Simulation summary

At the r2SCAN meta-GGA level, a Zn atom (bonded to 5 O; 3.67 Å from the defect) at interstitial H (charge -1; as H on metal; nearest metals Zn at 1.6 Å, Zn at 1.9 Å, In at 2.2 Å, Zn at 3.0 Å and Zn at 3.1 Å) in amorphous In-Zn-O with In:Zn = 1:3 (remark: such values missed their lab check; a learned potential made the glass; usually not the lowest form at this charge) shows a ⁶⁷Zn quadrupole coupling constant (C_Q) of 10.6 MHz and an asymmetry ηQ of the quadrupole coupling tensor of 0.46. According to HSE06 on r2SCAN geometries, a Zn atom (bonded to 4 O and 1 H; to 5 O without the defect; 1.70 Å from the defect) at an O vacancy holding one H (charge -1; as H on metal; the missing O was bonded to 4 Zn; nearest metals Zn at 1.7 Å, Zn at 1.8 Å, Zn at 1.9 Å, Zn at 2.1 Å and Zn at 3.2 Å) in amorphous In-Zn-O with In:Zn = 1:5 (remark: such values missed their lab check; a learned potential made the glass; it may ionize in a larger cell; metals trap two of the electrons, and in HSE06 such forms are almost never as stable as charge +1) has a ⁶⁷Zn quadrupole coupling constant (C_Q) of 9.0 MHz. According to r2SCAN meta-GGA, a Zn atom (bonded to 5 O; to 4 O without the defect; 2.99 Å from the defect) at an O vacancy with one H 4.0 Å away (charge +1; as H on metal; the missing O was bonded to 1 In and 2 Zn; the metals nearest to the vacant site are Zn at 1.8 Å, In at 2.2 Å, Zn at 2.3 Å, In at 2.8 Å and Ga at 3.1 Å) in a-InGaZnO4 obtained at a quenching rate of 270 K ps⁻¹ (remark: such values missed their lab check; a learned potential made the glass; includes a lasting rearrangement of the glass) has a ⁶⁷Zn quadrupole coupling constant (C_Q) of -27.9 MHz and an asymmetry ηQ of the quadrupole coupling tensor of 0.56. According to HSE06 on r2SCAN geometries, a Zn atom (neighbours O at 1.92 and 2.05 Å; H at 1.77 Å; nearest metal Zn at 2.35 Å; 1.53 Å from the defect) at an O vacancy with one H 2.6 Å away (charge -1; as H on metal; the missing O was bonded to 1 Ga and 2 Zn; the metals nearest to the vacant site are Zn at 1.4 Å, Zn at 1.5 Å, Zn at 1.8 Å, Ga at 2.5 Å and Zn at 2.9 Å) in amorphous Ga-Zn-O with Ga:Zn = 1:5 (remark: such values missed their lab check; a learned potential made the glass; it may ionize in a larger cell; metals trap two of the electrons, and in HSE06 such forms are almost never as stable as charge +1; the sign means little, as η is near 1) has a ⁶⁷Zn quadrupole coupling constant (C_Q) of -20.5 MHz and an asymmetry ηQ of the quadrupole coupling tensor of 0.86. According to HSE06 on r2SCAN geometries, a Zn atom (bonded to 4 O; 3.32 Å from the defect) at interstitial H (charge +1; as a hydroxyl; nearest metals In at 2.6 Å, In at 2.6 Å, In at 2.8 Å, Zn at 2.9 Å and Zn at 3.1 Å) in amorphous In-Zn-O with In:Zn = 1:1 (remark: such values missed their lab check; a learned potential made the glass; the sign means little, as η is near 1) has a ⁶⁷Zn quadrupole coupling constant (C_Q) of -15.2 MHz. At the r2SCAN meta-GGA level, a Zn atom (neighbours O at 1.96, 1.97, 2.04 and 2.05 Å; nearest metal Zn at 2.65 Å; 3.93 Å from the defect) at an O vacancy (charge +2; the missing O was bonded to 2 Ga and 1 Zn; nearest metals Ga at 3.0 Å, Zn at 3.0 Å, Ga at 3.0 Å, Ga at 3.0 Å and Ga at 3.7 Å) in amorphous Ga-Zn-O with Ga:Zn = 1:1 (remark: such values missed their lab check; a learned potential made the glass; includes a lasting rearrangement of the glass) shows a ⁶⁷Zn quadrupole coupling constant (C_Q) of -17.0 MHz and an asymmetry ηQ of the quadrupole coupling tensor of 0.75. At the r2SCAN meta-GGA level, a Zn atom (bonded to 4 O; 3.30 Å from the defect) at an O vacancy holding one H (charge +1; as H on metal; the missing O was bonded to 3 In and 2 Zn; nearest metals Zn at 1.9 Å, In at 2.1 Å, In at 2.5 Å, In at 2.7 Å and Zn at 2.7 Å) in amorphous In-Zn-O with In:Zn = 1:2 (remark: such values missed their lab check; a learned potential made the glass) shows a ⁶⁷Zn quadrupole coupling constant (C_Q) of -8.8 MHz and an asymmetry ηQ of the quadrupole coupling tensor of 0.64. According to LAK on r2SCAN geometries, a Zn atom (bonded to 5 O; 2.85 Å from the defect) at interstitial H (charge +1; as a hydroxyl; nearest metals In at 2.3 Å, In at 2.5 Å, In at 2.6 Å, Zn at 2.7 Å and In at 2.8 Å) in amorphous oxide with a metal composition of In:Ga:Zn = 3:2:1 (remark: such values missed their lab check; a learned potential made the glass) has a ⁶⁷Zn quadrupole coupling constant (C_Q) of -27.4 MHz. According to LAK on r2SCAN geometries, a Zn atom (bonded to 4 O; 3.45 Å from the defect) at interstitial H (charge -1; as H on metal; nearest metals Zn at 1.6 Å, In at 1.9 Å, Ga at 3.4 Å, Zn at 3.5 Å and Zn at 3.5 Å) in amorphous oxide with a metal composition of In:Ga:Zn = 2:1:2 (remark: such values missed their lab check; a learned potential made the glass; usually not the lowest form at this charge) has a ⁶⁷Zn quadrupole coupling constant (C_Q) of 24.0 MHz. At the r2SCAN meta-GGA level, a Zn atom (bonded to 4 O; to 5 O without the defect; 2.35 Å from the defect) at an O vacancy with one H 4.3 Å away (charge -1; as H on metal; the missing O was bonded to 2 In and 2 Zn; the metals nearest to the vacant site are In at 1.7 Å, Zn at 1.9 Å, Zn at 2.0 Å, Zn at 2.6 Å and Zn at 3.3 Å) in amorphous oxide with a metal composition of In:Ga:Zn = 1:1:2 (remark: such values missed their lab check; a learned potential made the glass; it may ionize in a larger cell; metals trap two of the electrons, and in HSE06 such forms are almost never as stable as charge +1; includes a lasting rearrangement of the glass) shows a ⁶⁷Zn quadrupole coupling constant (C_Q) of 30.9 MHz and an asymmetry ηQ of the quadrupole coupling tensor of 0.63. At the LAK on r2SCAN geometries level, a Zn atom (bonded to 4 O; 3.71 Å from the defect) at an O vacancy with one H 3.4 Å away (charge -1; as H on metal; the missing O was bonded to 3 In and 1 Zn; the metals nearest to the vacant site are In at 1.7 Å, In at 2.0 Å, In at 2.4 Å, In at 2.5 Å and Zn at 3.7 Å) in amorphous In-Zn oxide (In:Zn = 5:1) (remark: such values missed their lab check; a learned potential made the glass; the structure isn't a minimum in HSE06; it may ionize in a larger cell; metals trap two of the electrons, and in HSE06 such forms are almost never as stable as charge +1) shows a ⁶⁷Zn quadrupole coupling constant (C_Q) of 17.6 MHz. At the r2SCAN meta-GGA level, a Zn atom (neighbours O at 1.92, 1.96, 1.98 and 2.11 Å; nearest metal Ga at 2.69 Å; 3.39 Å from the defect) at interstitial H (charge +1; as a hydroxyl; nearest metals Ga at 2.5 Å, Zn at 2.6 Å, Ga at 3.2 Å, Zn at 3.3 Å and Ga at 3.3 Å) in amorphous Ga-Zn-O with Ga:Zn = 2:1 (remark: such values missed their lab check; a learned potential made the glass; includes a lasting rearrangement of the glass) shows a ⁶⁷Zn quadrupole coupling constant (C_Q) of 18.7 MHz and an asymmetry ηQ of the quadrupole coupling tensor of 0.70. At the LAK on r2SCAN geometries level, a Zn atom (bonded to 4 O; to 3 O without the defect; 2.38 Å from the defect) at interstitial H (charge -1; as a hydroxyl; nearest metals Zn at 2.4 Å, Zn at 2.5 Å, In at 2.6 Å, Ga at 2.9 Å and Ga at 3.3 Å) in amorphous In-Ga-Zn oxide (In:Ga:Zn = 2:3:1) (remark: such values missed their lab check; a learned potential made the glass; metals trap two of the electrons, and in HSE06 such forms are almost never as stable as charge +1; includes a lasting rearrangement of the glass) shows a ⁶⁷Zn quadrupole coupling constant (C_Q) of 29.0 MHz. At the LAK on r2SCAN geometries level, a Zn atom (bonded to 4 O; 3.54 Å from the defect) at interstitial H (charge -1; as a hydroxyl; nearest metals In at 2.6 Å, In at 2.6 Å, Ga at 2.7 Å, Ga at 2.8 Å and Ga at 3.0 Å) in amorphous oxide with a metal composition of In:Ga:Zn = 1:2:1 (remark: such values missed their lab check; a learned potential made the glass; metals trap two of the electrons, and in HSE06 such forms are almost never as stable as charge +1; includes a lasting rearrangement of the glass) shows a ⁶⁷Zn quadrupole coupling constant (C_Q) of 11.0 MHz. According to HSE06 on r2SCAN geometries, a Zn atom (bonded to 4 O; 3.89 Å from the defect) at an O vacancy holding one H (charge +1; as H on metal; the missing O was bonded to 1 Ga and 3 Zn; nearest metals Ga at 1.7 Å, Zn at 2.2 Å, Zn at 2.3 Å, Zn at 2.6 Å and Zn at 3.4 Å) in amorphous Ga-Zn-O with Ga:Zn = 1:2 (remark: such values missed their lab check; a learned potential made the glass) has a ⁶⁷Zn quadrupole coupling constant (C_Q) of 24.0 MHz. At the r2SCAN with semicore states level, a Zn atom (bonded to 4 O at 1.91 to 2.07 Å) in amorphous In-Zn-O with In:Zn = 2:1 (quenched, defect-free, sample ID 3) (remark: such values missed their lab check; a learned potential made the glass) shows a ⁶⁷Zn quadrupole coupling constant (C_Q) of -16.0 MHz. According to LAK on r2SCAN geometries, a Zn atom (bonded to 5 O; 3.79 Å from the defect) at an O vacancy (charge 0; the missing O was bonded to 2 In and 2 Zn; nearest metals In at 1.5 Å, Zn at 1.8 Å, Zn at 2.2 Å, Ga at 3.0 Å and In at 3.1 Å) in amorphous oxide with a metal composition of In:Ga:Zn = 1:1:4 (remark: such values missed their lab check; a learned potential made the glass) has a ⁶⁷Zn quadrupole coupling constant (C_Q) of -27.9 MHz. According to LAK on r2SCAN geometries, a Zn atom (bonded to 4 O; 2.57 Å from the defect) at interstitial H (charge -1; as a hydroxyl; nearest metals Ga at 2.4 Å, In at 2.4 Å, Ga at 2.5 Å, Zn at 2.6 Å and Ga at 2.7 Å) in amorphous In-Ga-Zn oxide (In:Ga:Zn = 1:4:1) (remark: such values missed their lab check; a learned potential made the glass; metals trap two of the electrons, and in HSE06 such forms are almost never as stable as charge +1) has a ⁶⁷Zn quadrupole coupling constant (C_Q) of -16.2 MHz. At the LAK on r2SCAN geometries level, a Zn atom (bonded to 4 O; 3.56 Å from the defect) at an O vacancy (charge 0; the missing O was bonded to 2 In, 1 Ga and 1 Zn; nearest metals Zn at 1.7 Å, Ga at 1.7 Å, In at 2.4 Å, In at 2.4 Å and Ga at 3.3 Å) in amorphous oxide with a metal composition of In:Ga:Zn = 4:1:1 (remark: such values missed their lab check; a learned potential made the glass) shows a ⁶⁷Zn quadrupole coupling constant (C_Q) of -14.4 MHz. According to r2SCAN meta-GGA, a Zn atom (bonded to 4 O; 2.55 Å from the defect) at interstitial H (charge -1; as a hydroxyl; nearest metals Zn at 2.4 Å, Ga at 2.4 Å, Zn at 2.5 Å, Zn at 2.6 Å and Ga at 2.6 Å) in amorphous oxide with a metal composition of In:Ga:Zn = 1:3:6 (remark: such values missed their lab check; a learned potential made the glass; metals trap two of the electrons, and in HSE06 such forms are almost never as stable as charge +1; includes a lasting rearrangement of the glass) has a ⁶⁷Zn quadrupole coupling constant (C_Q) of -14.5 MHz and an asymmetry ηQ of the quadrupole coupling tensor of 0.89. At the LAK on r2SCAN geometries level, a Zn atom (bonded to 4 O; 3.52 Å from the defect) at interstitial H (charge -1; as H on metal; nearest metals Zn at 1.7 Å, In at 1.8 Å, In at 2.8 Å, In at 2.8 Å and Ga at 3.4 Å) in amorphous oxide with a metal composition of In:Ga:Zn = 3:1:2 (remark: such values missed their lab check; a learned potential made the glass; usually not the lowest form at this charge) shows a ⁶⁷Zn quadrupole coupling constant (C_Q) of -17.3 MHz. According to LAK on r2SCAN geometries, a Zn atom (bonded to 4 O; 3.65 Å from the defect) at an O vacancy (charge +2; the missing O was bonded to 3 Ga; nearest metals Ga at 1.9 Å, Ga at 2.1 Å, Ga at 2.4 Å, Ga at 3.3 Å and Ga at 3.3 Å) in amorphous oxide with a metal composition of In:Ga:Zn = 1:3:2 (remark: such values missed their lab check; a learned potential made the glass; includes a lasting rearrangement of the glass) has a ⁶⁷Zn quadrupole coupling constant (C_Q) of 20.1 MHz. At the LAK on r2SCAN geometries level, a Zn atom (bonded to 4 O at 1.91 to 2.01 Å) (the lower in coupling of 2 such) in amorphous oxide with a metal composition of In:Ga:Zn = 5:1:6 (quenched, defect-free, sample ID 7) (remark: such values missed their lab check; a learned potential made the glass) shows a ⁶⁷Zn quadrupole coupling constant (C_Q) of 18.8 MHz. According to HSE06 on r2SCAN geometries, a Zn atom (bonded to 4 O; 2.42 Å from the defect) at an O vacancy (charge +2; the missing O was bonded to 2 Ga and 2 Zn; nearest metals Ga at 2.1 Å, Zn at 2.2 Å, Zn at 2.4 Å, Ga at 2.4 Å and Zn at 3.2 Å) in amorphous oxide with a metal composition of In:Ga:Zn = 2:1:3 (remark: such values missed their lab check; a learned potential made the glass) has a ⁶⁷Zn quadrupole coupling constant (C_Q) of -22.4 MHz. At the LAK on r2SCAN geometries level, a Zn atom (bonded to 4 O; to 5 O without the defect; 2.27 Å from the defect) at an O vacancy (charge +2; the missing O was bonded to 1 In and 3 Zn; nearest metals Zn at 2.2 Å, In at 2.2 Å, Zn at 2.3 Å, Zn at 2.3 Å and In at 2.8 Å) in amorphous In-Ga-Zn oxide (In:Ga:Zn = 5:1:3) (remark: such values missed their lab check; a learned potential made the glass) shows a ⁶⁷Zn quadrupole coupling constant (C_Q) of 12.7 MHz.